DFT results

A sheet of PbSe in Cmcm (2 layers) was studied in rev-vdW-DF2, where its ionization energy equals 4.63 eV.

Within SCAN, the (100) surface of monoclinic ordered Mg0.8Zn0.2O in C2/m, monoclinic (slab thickness = 17.2 Å) is found to have an ionization energy of 4.42 eV.

A (0001) film of Li3Bi (around 8 angstroms thick, outermost lithium swapped out for sodium) was studied in DFT (r2SCAN), where its ionization energy equals 1.89 eV.

Within DFT (PBE), the (010) surface of BaNCSCl in P21/m (6.9 Å film) is found to have an ionization energy of 5.25 eV.